Computed values

r2SCAN gives an Al1 Te4 Y5(312̄) slab in C2/m, no. 12 an adsorption energy of the undissociated NH₃ molecule with the r²SCAN meta-GGA of -1.07 eV.
r2SCAN gives a La22 O1 Te46 Th1 Y1(001) slab in P1, no. 1 an adsorption energy of the undissociated NH₃ molecule with the r²SCAN meta-GGA of -1.16 eV.
r2SCAN predicts that the (111) surface of LiBiO3 in Pnna has an adsorption energy of the undissociated NH₃ molecule with the r²SCAN meta-GGA of -0.82 eV.
r2SCAN gives a C4 U1 Zr3(021) slab in Cmmm, no. 65 an adsorption energy of the undissociated NH₃ molecule with the r²SCAN meta-GGA of -0.81 eV.